Simulation summary

| formula | case | functional | remark | lattice thermal conductivity κ$_L$ at 300 K for a boundary mean free path of 20 nm [W m-1 K-1] | lattice thermal conductivity κ$_L$ at 300 K for a boundary mean free path of 100 nm [W m-1 K-1] | lattice thermal conductivity κ$_L$ at 300 K for a boundary mean free path of 1000 nm [W m-1 K-1] |
|---|---|---|---|---|---|---|
| 4H-carborundum | Ga replacing C, 4H, hex. C site, net charge -1, 1E+20 defects/cc, excl. free-carrier scattering, orientation avg. | r2SCAN + T-matrix and Boltzmann transport | this method missed its lab check on dopants that give free carriers; the defect's scattering is probably a little low | 23.8 | 48.8 | 83.3 |